Computed values

compound	space group	case	theory	remark	result
Ir3Zn(100)	I4/mmm	5.7 Å thin film	vdW-DF3-opt2	-	density of electronic states g(E) within roughly 0.2 eV on either side of the Fermi level 1.101 states/eV per atom
MnNiSTe	R3m	two-dimensional crystal, 1L	r²SCAN+rVV10	doubtful	density of electronic states g(E) within roughly 0.2 eV on either side of the Fermi level 0.385 states/eV per atom; spin polarization near the Fermi level 53.65 %; max. atomic spin moment m_s 4.075 Bohr magnetons
Ba2MgAu	-	(110)-oriented slab, about 8 Å thick, orientation given in the ordered crystal's axes, with silver in place of the outermost gold	rev-vdW-DF2	-	density of electronic states g(E) within roughly 0.2 eV on either side of the Fermi level 1.138 states/eV per atom
SrMgLaIn	-	(110)-oriented slab, about 14 Å thick, with lead in place of the outermost indium	DFT (PBEsol)	-	density of electronic states g(E) within roughly 0.2 eV on either side of the Fermi level 0.855 states/eV per atom